Computed values

r2SCAN meta-GGA run on Be2Cd3S4Se [Cm] finished: mean distance between the beryllium site and the 4 closest atoms = 2.210 Å
r2SCAN meta-GGA run on BeCd2MgS4 [Pm] finished: mean distance between the beryllium site and the 4 closest atoms = 2.208 Å
r2SCAN meta-GGA run on Be2Zn2S3Se [Pm] finished: mean distance between the beryllium site and the 4 closest atoms = 2.175 Å